Crystal & System & Functional & Remark & Result \\
\hline
an isolated pair of neutral F and Co atoms & lowest electronic state found, relative to the separate atoms & scalar-relativistic ωB97M-V & not checked against measurements & interaction energy (0.125 Å apart) 11667.8 eV; interaction energy (0.15 Å apart) 8422.4 eV; interaction energy (0.2 Å apart) 4773.5 eV; interaction energy (0.25 Å apart) 2965.9 eV; interaction energy (0.3 Å apart) 1983.7 eV; interaction energy (0.35 Å apart) 1385.8 eV \\
nitrogen–iridium neutral-atom pair in isolation & zero of energy at infinitely separated atoms, lowest electronic state obtained & scalar-relativistic Hartree-Fock & not checked against measurements; lacks spin-orbit coupling, which matters here & interaction energy (1.4 Å apart) 2.256 eV; interaction energy (1.5 Å apart) 1.067 eV \\
an isolated pair of neutral Ru and Sn atoms & lowest electronic state found, relative to the separate atoms & scalar-relativistic PBE0 & not checked against measurements & interaction energy (1.4 Å apart) 43.64 eV; interaction energy (1.5 Å apart) 27.69 eV; interaction energy (1.6 Å apart) 17.15 eV; interaction energy (1.8 Å apart) 5.043 eV; interaction energy (2 Å apart) -0.064 eV; interaction energy (2.2 Å apart) -1.954 eV \\
nitrogen–indium neutral-atom pair in isolation & zero of energy at infinitely separated atoms, lowest electronic state obtained & scalar-relativistic r²SCAN & not checked against measurements & interaction energy (1 Å apart) 52.29 eV; interaction energy (1.1 Å apart) 32.41 eV; interaction energy (1.2 Å apart) 19.67 eV; interaction energy (1.3 Å apart) 11.49 eV; interaction energy (1.4 Å apart) 6.290 eV; interaction energy (1.5 Å apart) 3.088 eV \\
an isolated pair of neutral Ni and Sb atoms & lowest electronic state found, relative to the separate atoms & scalar-relativistic LDA & not checked against measurements & interaction energy (1.3 Å apart) 35.24 eV; interaction energy (1.4 Å apart) 21.05 eV; interaction energy (1.5 Å apart) 11.68 eV; interaction energy (1.6 Å apart) 5.613 eV; interaction energy (1.8 Å apart) -0.667 eV; interaction energy (2 Å apart) -2.956 eV \\
silicon–rhenium neutral-atom pair in isolation & zero of energy at infinitely separated atoms, lowest electronic state obtained & scalar-relativistic r²SCAN & not checked against measurements; lacks spin-orbit coupling, which matters here & interaction energy (1.5 Å apart) 10.09 eV; interaction energy (1.6 Å apart) 4.648 eV; interaction energy (1.8 Å apart) -1.241 eV; interaction energy (2 Å apart) -3.393 eV \\
cadmium–tin neutral-atom pair in isolation & zero of energy at infinitely separated atoms, lowest electronic state obtained & scalar-relativistic ωB97M-V & not checked against measurements & interaction energy (1.4 Å apart) 49.43 eV; interaction energy (1.5 Å apart) 32.30 eV; interaction energy (1.6 Å apart) 21.18 eV; interaction energy (1.8 Å apart) 9.028 eV; interaction energy (2 Å apart) 3.587 eV; interaction energy (2.2 Å apart) 1.117 eV \\
lithium–ruthenium neutral-atom pair in isolation & zero of energy at infinitely separated atoms, lowest electronic state obtained & scalar-relativistic CCSD(T) & not checked against measurements & interaction energy (0.35 Å apart) 803.3 eV; interaction energy (0.4 Å apart) 565.7 eV; interaction energy (0.45 Å apart) 405.6 eV; interaction energy (0.5 Å apart) 296.7 eV; interaction energy (0.6 Å apart) 167.9 eV; interaction energy (0.7 Å apart) 100.2 eV \\
ruthenium–lutetium neutral-atom pair in isolation & zero of energy at infinitely separated atoms, lowest electronic state obtained & scalar-relativistic MP2 & not checked against measurements; less sure, as one determinant describes the pair poorly; far from CCSD(T), as second order isn't enough & interaction energy (1.5 Å apart) 9.659 eV; interaction energy (1.6 Å apart) 2.945 eV; interaction energy (1.8 Å apart) -2.700 eV \\
an isolated pair of neutral B and Mn atoms & lowest electronic state found, relative to the separate atoms & scalar-relativistic PBE0 & not checked against measurements & interaction energy (0.8 Å apart) 51.44 eV; interaction energy (0.9 Å apart) 29.59 eV; interaction energy (1 Å apart) 16.67 eV; interaction energy (1.1 Å apart) 9.206 eV; interaction energy (1.2 Å apart) 4.819 eV; interaction energy (1.3 Å apart) 2.231 eV \\
chromium–osmium neutral-atom pair in isolation & zero of energy at infinitely separated atoms, lowest electronic state obtained & scalar-relativistic Hartree-Fock & not checked against measurements & interaction energy (0.7 Å apart) 693.0 eV; interaction energy (0.8 Å apart) 390.0 eV; interaction energy (0.9 Å apart) 226.6 eV \\
germanium–hafnium neutral-atom pair in isolation & zero of energy at infinitely separated atoms, lowest electronic state obtained & scalar-relativistic ωB97M-V & not checked against measurements & interaction energy (0.8 Å apart) 461.4 eV; interaction energy (0.9 Å apart) 280.6 eV \\
zinc–tin neutral-atom pair in isolation & zero of energy at infinitely separated atoms, lowest electronic state obtained & scalar-relativistic ωB97M-V & not checked against measurements & interaction energy (0.7 Å apart) 697.0 eV; interaction energy (0.8 Å apart) 429.9 eV; interaction energy (0.9 Å apart) 271.9 eV; interaction energy (1 Å apart) 170.1 eV; interaction energy (1.1 Å apart) 106.2 eV; interaction energy (1.2 Å apart) 67.25 eV \\
pair of neutral Ti atoms in vacuum & zero of energy at infinitely separated atoms, lowest electronic state obtained & scalar-relativistic ωB97M-V & not checked against measurements & interaction energy (0.5 Å apart) 942.6 eV; interaction energy (0.6 Å apart) 536.9 eV; interaction energy (0.7 Å apart) 292.7 eV; interaction energy (0.8 Å apart) 168.7 eV; interaction energy (0.9 Å apart) 105.9 eV; interaction energy (1 Å apart) 64.76 eV \\
an isolated pair of neutral Te and Lu atoms & lowest electronic state found, relative to the separate atoms & scalar-relativistic r²SCAN & not checked against measurements & interaction energy (0.9 Å apart) 441.2 eV; interaction energy (1 Å apart) 282.4 eV; interaction energy (1.1 Å apart) 184.9 eV; interaction energy (1.2 Å apart) 122.4 eV; interaction energy (1.3 Å apart) 81.63 eV; interaction energy (1.4 Å apart) 54.47 eV \\
rubidium–thallium neutral-atom pair in isolation & zero of energy at infinitely separated atoms, lowest electronic state obtained & scalar-relativistic CCSD(T) & not checked against measurements; lacks spin-orbit coupling, which matters here & interaction energy (3 Å apart) -0.016 eV \\
argon–osmium neutral-atom pair in isolation & zero of energy at infinitely separated atoms, lowest electronic state obtained & scalar-relativistic r²SCAN & not checked against measurements; lacks spin-orbit coupling, which matters here & interaction energy (2.8 Å apart) 0.089 eV; interaction energy (3 Å apart) 0.026 eV; interaction energy (3.25 Å apart) -0.008 eV \\
cadmium–iridium neutral-atom pair in isolation & zero of energy at infinitely separated atoms, lowest electronic state obtained & scalar-relativistic Hartree-Fock & not checked against measurements & interaction energy (0.4 Å apart) 8190.6 eV; interaction energy (0.45 Å apart) 5675.8 eV; interaction energy (0.5 Å apart) 4055.1 eV; interaction energy (0.6 Å apart) 2224.2 eV; interaction energy (0.7 Å apart) 1277.5 eV; interaction energy (0.8 Å apart) 748.7 eV \\
magnesium–rhenium neutral-atom pair in isolation & zero of energy at infinitely separated atoms, lowest electronic state obtained & scalar-relativistic PBE0 & not checked against measurements; lacks spin-orbit coupling, which matters here & interaction energy (2.6 Å apart) 0.065 eV \\
an isolated pair of neutral O and La atoms & lowest electronic state found, relative to the separate atoms & scalar-relativistic LDA & not checked against measurements & interaction energy (0.6 Å apart) 483.6 eV; interaction energy (0.7 Å apart) 292.1 eV; interaction energy (0.8 Å apart) 177.0 eV; interaction energy (0.9 Å apart) 101.4 eV; interaction energy (1 Å apart) 54.84 eV; interaction energy (1.1 Å apart) 27.15 eV \\
sodium–bromine neutral-atom pair in isolation & zero of energy at infinitely separated atoms, lowest electronic state obtained & scalar-relativistic Hartree-Fock & not checked against measurements & interaction energy (1.1 Å apart) 45.64 eV; interaction energy (1.2 Å apart) 32.02 eV; interaction energy (1.3 Å apart) 22.67 eV; interaction energy (1.4 Å apart) 15.76 eV; interaction energy (1.5 Å apart) 10.50 eV; interaction energy (1.6 Å apart) 6.520 eV \\
pair of neutral Cl atoms in vacuum & zero of energy at infinitely separated atoms, lowest electronic state obtained & scalar-relativistic CCSD(T) & not checked against measurements & interaction energy (0.8 Å apart) 188.9 eV; interaction energy (0.9 Å apart) 123.5 eV; interaction energy (1 Å apart) 77.44 eV; interaction energy (1.1 Å apart) 47.21 eV; interaction energy (1.2 Å apart) 27.97 eV; interaction energy (1.3 Å apart) 15.85 eV \\
iron–germanium neutral-atom pair in isolation & zero of energy at infinitely separated atoms, lowest electronic state obtained & scalar-relativistic CCSD(T) & not checked against measurements & interaction energy (1.3 Å apart) 23.17 eV; interaction energy (1.4 Å apart) 14.01 eV; interaction energy (1.8 Å apart) 0.393 eV; interaction energy (2 Å apart) -1.149 eV \\
gallium–platinum neutral-atom pair in isolation & zero of energy at infinitely separated atoms, lowest electronic state obtained & scalar-relativistic LDA & not checked against measurements; lacks spin-orbit coupling, which matters here & interaction energy (1 Å apart) 181.5 eV; interaction energy (1.1 Å apart) 113.0 eV; interaction energy (1.2 Å apart) 69.16 eV; interaction energy (1.3 Å apart) 41.47 eV; interaction energy (1.4 Å apart) 23.86 eV; interaction energy (1.5 Å apart) 12.63 eV \\